Calculated properties

α-Al2O3, Cr_{Al}, charge -2, spin 5/2, about C3 symmetry, nucleus: Al with 6 O at 1.78 to 2.00 Å, 3.85 Å from the atom with the most spin, mean of 3 alike | DFT-HSE06 (remark: the isotropic part lacks core polarization) | aluminum-27 A-tensor principal value closest to zero: 0.93 MHz | intermediate-magnitude principal value of the ²⁷Al hyperfine tensor: 1.08 MHz | aluminum-27 A-tensor principal value with the largest magnitude: 2.02 MHz